DFT results

With rev-vdW-DF2//r2SCAN+rVV10, we obtain for PH₃ on mono-F-terminated Si(100)-(2×1), both dimer atoms carrying one F each (adsorbed as the whole molecule, 0.85 per square nanometre) (remark: not checked against measurements) an adsorbate binding energy Eb (more negative = stronger binding) of -0.29 eV. With r2SCAN+rVV10, we obtain for Ta single atom on pristine 2D hexagonal bilayer SiO₂, free-standing (saddle-point geometry for through-sheet diffusion) (remark: a lower path may be missing) an out-of-plane distance from the centre plane of the sheet of 1.23 Å, a Bader partial charge of tantalum of 0.34 e, a Hirshfeld atomic spin moment, Ta of 3.68 μ_B, a spin moment of the whole cell (N↑ − N↓) of 5 μ_B, a minimum Ta–O separation of 2.34 Å and a minimum Ta–Si separation of 2.91 Å. With ωB97M-V/SMD//B3LYP-D4 with 12 explicit outer waters and a learned potential's vibrations, we obtain for the aqueous conversion of [Ru(C4H4O6)(H2O)4]⁺ (octahedral, doublet, ligand bound by 1 alcohol O and 1 carboxyl O, protonated at alcohol O and carboxyl O) to [Ru(C4H5O6)(OH)(H2O)4]⁺ (octahedral, doublet, ligand bound by 1 carboxyl O, protonated at alcohol O ×2 and carboxyl O) (balanced by liquid water; ligand, in any protonation state: L-tartrate) (remark: not checked against measurements; unsure by about 10 kJ/mol) a ΔG° at 25 °C of 27.0 kJ/mol. Calculations on the reaction SiHI₂(a) → SiHI(a) + I(a) on IrSi(011), Si termination, b < a < c axis convention with rev-vdW-DF2 (remark: this method missed its lab check) yield a reaction barrier measured from the adsorbed reactant of 0.07 eV. Calculations on the CH₃CH(CH₃)O(ads) layer on C49-TiSi₂(021) (Si-term., a < c < b) (supercell area of 1.36 nm²) with optB88-vdW//rev-vdW-DF2 (remark: not checked against measurements; a forced packing, past saturation; lies above a mixture of thinner and denser layers in rev-vdW-DF2) yield an average formation energy ΔE_form per adsorbed species at 6.6 adsorbates/nm², with gaseous CH₄, H₂O and H₂ as references of 1.55 eV. With r2SCAN+rVV10, we obtain for the reaction Si-O + H2O → Si-OH + H-O of one molecule with one Si-O bond in amorphous-phase Al₂SiO₅ (one 1.61 Å bond screened for low product energy, nearest neighbours 4 O for the attacked Si and 1 Si plus 1 Al for the leaving O, whose bond angle is 113°) (remark: barely checked against measurements; a learned potential made the glass; other bonds change too; probably about 0.2 eV too low, to judge by coupled cluster on molecules; the search is unsure in glasses with a metal; the highest of 2 saddles; a higher saddle may lie on the way) a TS energy (relative to the isolated molecule and bare glass) of 0.27 eV. Calculations on SrTiO₃ (perovskite, 4 f.u. cell, 1 Zr in place of Ti) ((111) film, -2% epitaxial strain, P1 structure) with HSE06 on r2SCAN+rVV10 geometries (remark: not checked against measurements; for one orientation of the dopants) yield a theoretical band gap Eg of 3.65 eV. Calculations on the reaction [C4H9O3P]H* + HfCl4 → [C4H9O3P]HfCl3* + HCl at a full inhibitor layer of butylphosphonic acid (bound by BuPO3H2 + OH* → PC4H10O3* + H2O; 3.4 per nm²), less one molecule per cell, on amorphous MoO₃, OH coverage 4.1 nm⁻² (native MoOx model) (1.46 nm² slab cell, gas phase at 10 Pa) with transition-state theory on optB88-vdW//r2SCAN+rVV10 (remark: not checked against measurements; a structure isn't fully relaxed; from a constrained structure, not a true saddle; one patch of a glass that a learned potential made; the reference layer relaxed to a lower form; with estimated vibrations) yield a log10 of the surface reaction rate constant relative to the adsorbed state, k in s⁻¹, T = 250 °C of 7.2.